First-principles data

Calculations on the (100) face of InLa₄Te₃ in I4/mmm, No. 139 (16.0 Å film) with r²SCAN yield a work function of 3.1 eV.

Calculations on the (101̄1) face of AgPt₂Mg₆ in P3̄m1, No. 164 (14.4 Å film) with optPBE-vdW yield a work function of 3.8 eV.

Calculations on the (112̄0) face of PtB (platinum monoboride) in P3̄m1, No. 164 (9.2 Å film) with PBEsol yield a work function of 5.2 eV.

Calculations on the (100) face of CoHfSi in P4/nmm, No. 129 (9.2 Å film) with PBEsol yield a work function of 4.1 eV.

With r²SCAN, we obtain for the (112̄0) face of Co₂RhLa₆ in P3̄1m, No. 162 (13.9 Å film) a work function of 2.6 eV.

Calculations on a (0001)-cut slab of Al₃Cr (about 9 Å thick) with r²SCAN (remark: doubtful) yield a work function of 4.4 eV.

Calculations on the (010) surface of MgNi2As in Cmcm (9.6 Å film) with PBEsol yield a work function of 3.7 eV.

Calculations on V substituting for W in a sheet of Ag2WSe4 (1 in 4) with r²SCAN yield a work function of 5.6 eV.

Calculations on the (110) face of InCuAgSc in F4̄3m, No. 216 (11.5 Å film) with HSE12 yield a work function of 4.2 eV.

Calculations on the (010) face of Sc₆As₅Se in C2/m, No. 12 (5.7 Å film) with HSE06 yield a work function of 3.9 eV.

Calculations on a (001)-cut slab of CeSbTe (about 9 Å thick) with r²SCAN yield a work function of 5.0 eV.

With LDA, we obtain for the (100) surface of SrPd2Sb in Pnma (11.6 Å film) a work function of 4.1 eV.